DFT results

Formula & Space group & Method & Remark & Formation enthalpy [eV per atom] \\
\hline
As$_{2}$PbSi & #160 & vdW-DF & doubtful: it includes the strain energy of another functional's geometry & 0.1 \\
GeHf$_{3}$O$_{8}$ & #65 & SCAN & doubtful: it includes the strain energy of another functional's geometry & -3.1 \\
NiCoAl2 & P4/mmm & PBEsol & - & -0.6 \\
CuIr$_{2}$ & #140 & PBE & doubtful: it includes the strain energy of another functional's geometry & 0.4 \\